* Ti4Nb4Ir [I4/mmm]: r²SCAN average volume per atom 16.9 Å³/atom
* MgTi5Ni6 [Immm]: TM (remark: doubtful: it includes the strain energy of another functional's geometry) ΔE_f -0.31 eV atom⁻¹
* Ba4CuZn(1 1 0) surface [P4/mmm], t_film = 11.3 Å: GGA-PBEsol surface energy σ 0.41 J/m²
* ScSbSe2Te [P1], Mg at the Sb position (next to 6 Se), 1 of 6 replaced: r2SCAN+D3(BJ) (remark: doubtful: it includes the strain energy of another functional's geometry) substitutional energy -2.00 eV
* FrMnBr3 [P63/mmc], neutral Mn self-interstitial, 30-atom simulation cell: RS-DDH (remark: not the ground state) calculated largest energy gap near the Fermi level 2.314 eV, cell spin magnetic moment 33 Bohr magnetons, maximum spin magnetic moment on a single atom 4.652 Bohr magnetons
* cubic Laves phase TiCo2, Pb at the Co position, 1 of 16 replaced: r²SCAN (remark: doubtful: the cells may be in different spin or electronic states, so their differences needn't come from the stated change) lattice parameter a 6.796 Å, mean dopant-site bond length (CN = 6) 2.544 Å, relative change in mean atomic volume 10.24 %
* CsAgZrF6 [P312], neutral H in an interstitial position, 27-atom simulation cell: r²SCAN cell spin magnetic moment 1 Bohr magnetons, maximum spin magnetic moment on a single atom 0.181 Bohr magnetons
* Sr3NBi [P63/mmc], S at the N position, 1 of 6 replaced: r²SCAN lattice parameter a 7.376 Å, c-axis lattice parameter 6.553 Å, mean dopant-site bond length (CN = 6) 2.845 Å, relative change in mean atomic volume 4.084 %
* Ag6Zn6Sn [C2/m], Mg at the Zn position (site 1 of 2), 1 of 12 replaced: LDA D(E) averaged from about 0.4 eV below to about 0.4 eV above E_F 0.265 states/eV per atom
* Ba3Sc2Bi4 [C2/m], (110) surface, 13.8 Å film: vdW-DF3-opt2 calculated smallest direct gap 0.515 eV
* Mn2FeC6N6 [P-31m], neutral vacant Mn site, 30-atom simulation cell: SCAN+rVV10 cell spin magnetic moment 3 Bohr magnetons, maximum spin magnetic moment on a single atom 4.427 Bohr magnetons
* Zn3HgSe2Te2 [Amm2]: GGA-PBEsol average volume per atom 26.7 Å³/atom
* TaMoB [Cmcm]: r²SCAN average volume per atom 12.8 Å³/atom
* Ir4Rh4Ni [I4/mmm]: LDA D(E) averaged from about 0.2 eV below to about 0.2 eV above E_F 1.258 states/eV per atom
* Ge6SiC [P1]: HSE D(E) averaged from about 0.4 eV below to about 0.4 eV above E_F 0.060 states/eV per atom
* CaFeNiAs2, (100) surface slab, around 8 Å in thickness: r²SCAN (remark: not the ground state; doubtful) E_vac − E_F 4.20 eV